Formula; Case; Method; Remark; Minimum Y(molecule)–H(inhibitor) distance [Å]; Y height of the precursor above the pristine layer's top heavy atom [Å]; net Bader charge on the adsorbed molecule [e]
pristine TiN(100); "tris(methylcyclopentadienyl)yttrium adsorbed on a full inhibitor layer of butanethiol (bound by BuSH → C4H9S* + ½ H2; 5.6 per nm²), 1.78 nm² cell"; r2SCAN+rVV10; "its electronic state is in doubt; the reference layer relaxed to a lower form"; 2.78; 3.5; 0.01
OH-terminated amorphous HfO2 (6.7 OH nm⁻²); "tris(methylcyclopentadienyl)yttrium adsorbed on a full inhibitor layer of butanethiol (bound by BuSH + OH* → C4H9S* + H2O; 3.3 per nm²), 1.19 nm² cell"; r2SCAN+rVV10; "crowded by its periodic images; one patch of a glass that a learned potential made"; 3.12; 0.8; 0.01